DFT results

Within r2SCAN+rVV10, AsSc4Se3 in I4/mmm, No. 139 is found to have a magnetic moment of 0.00 μB per atom.

Ag2HgSnTe4 in I-42m, No. 121 was studied in r2SCAN+rVV10, where its formation energy equals -0.14 eV per atom.